At the one-shot HSE06 on r²SCAN+rVV10 orbitals and geometries level, an isolated slab of 6 cation layers cut parallel to the (2̄01) plane of β-Ga₂O₃ (space group C2/m) (indices based on a 12.2 × 3.0 × 5.8 Å unit cell, bare surfaces) (remark: not checked against measurements) shows a surface energy (mean of both faces) of 0.95 J/m2 and an energy relative to the bulk β (C2/m) phase of 220.7 meV per cation.

According to LC-ωPBE-D3(BJ)/SMD//B3LYP-D4, the reaction in water in which HO₂⁻ oxidizes the Si-H bond of Si(GeH₃)₂(SiH₃)-H (a molecular model of SiGe) (with 3 extra water molecules treated explicitly, 1 mol L⁻¹ etchant, oxidation via a multistep mechanism) (remark: this method missed its lab check; the change with temperature is unreliable) has a log10 of the Eyring rate per bond in s⁻¹ (80 °C, 1 mol/L of etchant) of -6.7.

At the ωB97M-V//ωB97X-D3(BJ) level, the gas-phase protolysis MoO2Br2 + N2H4 → MoO2(NH2NH)Br + HBr (remark: this method missed its lab check on activation energies) shows a transition-state enthalpy at 298 K (relative to the separated reactants, singlet path, step 1 of 2) of 3.2 kJ/mol.

According to r²SCAN+rVV10 + spin-orbit coupling, Zr on S's site in free-standing monolayer 1T-ZrS2 (remark: such values missed their lab check) has a transition level above valence band (+2/+1) of 0.73 eV, a transition level below conduction band (+2/+1) of 0.77 eV, a transition level relative to the vacuum level (+2/+1) of -6.03 eV, a transition level above valence band (-1/-2) of 2.01 eV, a transition level below conduction band (-1/-2) of -0.52 eV and a transition level relative to the vacuum level (-1/-2) of -4.75 eV.

At the r²SCAN ΔSCF on r²SCAN+rVV10 geometries level, an F atom (bonded to C; one of 6 alike) of intact adsorbed hexafluoroacetylacetone (enol) on (111) surface of iridium with 25% of its fcc hollows occupied by oxygen in a 2×2 superstructure (surface coverage 0.98 nm⁻²) (remark: not checked against measurements; a bond of the surface opens) shows a core-level F 1s binding-energy shift (relative to F bonded to C in gaseous Hhfac, 1.34 Å from its heavy neighbour, after adding the adsorbate-free surface's work function) of -1.89 eV, an initial-state part of the F 1s shift (relative to F bonded to C in gaseous Hhfac, 1.34 Å from its heavy neighbour, after adding the adsorbate-free surface's work function) of 0.24 eV and a final-state (screening) part of the F 1s shift (relative to F bonded to C in gaseous Hhfac, 1.34 Å from its heavy neighbour, after adding the adsorbate-free surface's work function) of -2.13 eV.

According to LAK + Boltzmann transport with a constant mean free path, RuSc₃C₄ (space group Immm) (r2SCAN-optimized geometry with lattice parameters a < b < c) (remark: the same calculation in r2SCAN missed its lab check; the lattice has imaginary phonons at 295 K in one or more functionals; the mean Hall coefficient's sign depends on the scattering that is assumed; so anisotropic that a polycrystal's value can lie far from the mean) has an ordinary weak-field Hall coefficient at 295 K (negative if electron-like) (field along a) of -1.86 ×10⁻¹⁰ m³/C, an ordinary weak-field Hall coefficient at 295 K (negative if electron-like) (field along b) of 0.983 ×10⁻¹⁰ m³/C, an ordinary weak-field Hall coefficient at 295 K (negative if electron-like) (field along c) of -0.225 ×10⁻¹⁰ m³/C and an ordinary weak-field Hall coefficient at 295 K (negative if electron-like) (averaged over directions) of -0.367 ×10⁻¹⁰ m³/C.

According to DFT-PBEsol, the band of the Hf-N stretch of N bonded to two C and Hf (mixed with the skeletal bend at N bonded to two C and Hf; one mode per cell) at the reacting site after the step O-H* + O-Hf(C5H5)(NMe2)2* → (O)2Hf(C5H5)(NMe2)* + HNMe2 (earlier: HfCp(NMe2)3 binds at O-H and loses NMe2 as HNMe2) on a-SiO₂ terminated by OH at an areal density of 4.1 nm⁻² (supercell cross-section 1.5 nm²) (remark: not checked against measurements; one small patch, and a learned potential made the glass; the product may have lower forms; less sure, as it couples to atoms that were held) has an infrared intensity (per cell, field normal to the surface) of 3.1 km/mol.

At the PBE0-D3(BJ) level, gaseous CH3N(CH3)CCH shows a dipole moment of 1.74 D, a HOMO energy of -6.04 eV, a computed HOMO-LUMO gap of 5.83 eV, a zero-point energy of 265.7 kJ/mol and a standard entropy at 298 K of 321 J/(mol K).